Computed values

[r2SCAN on HSE06 geometries] BN (F-43m), C on B's site next to a vacancy of B, charge 0, spin 1, about Cs symmetry: net spin on all the B atoms = -0.05 electrons, net spin on all the C atoms = 0.00 electrons, net spin on all the N atoms = 2.05 electrons